DFT results

DFT-PBEsol predicts that TaAgCu4 [F-43m] has a K0 of 186 GPa.
DFT-HSE06 gives trigonal Bi2HgAgSr2 [#156] (under biaxial strain of +1.5% in the (0001) plane) a density of states within about 0.4 eV of the Fermi energy of 0.199 states/eV per atom.
rSCAN gives VNb2TiN4 [P3m1] a calculated band gap of 0.00 eV.
DFT-PBEsol gives AuCoIn2 [P3m1] a density of states within about 0.2 eV of the Fermi energy of 0.863 states/eV per atom, a spin polarization near the Fermi level of -61.99 % and a largest local magnetic moment (spin contribution) of 1.339 μB.
DFT-PBEsol gives orthorhombic ZnMg2Se2Te [#36] a hole effective mass mh* harmonically averaged over directions of 0.424 m0.
DFT-PBEsol gives cubic IrSbTe [#198] (under biaxial strain of +2% in the (111) plane) (remark: doubtful: two programs disagree under PBEsol) a me* of 0.69 m0.
DFT-r2SCAN gives tetragonal Ni2Pt3Pd2 [#107] (at the lattice parameters of Co2Pt3Ni2) a density of states within about 0.2 eV of the Fermi energy of 1.193 states/eV per atom, a spin polarization near the Fermi level of -24.69 % and a largest local magnetic moment (spin contribution) of 0.770 μB.
DFT-r2SCAN gives hexagonal InMnNb [#194] a density of states within about 0.2 eV of the Fermi energy of 0.551 states/eV per atom, a GH of 57.23 GPa, a VRH-averaged elastic modulus E of 146.6 GPa, a c11 of 204.9 GPa, a c12 of 99.56 GPa and a c13 of 45.28 GPa.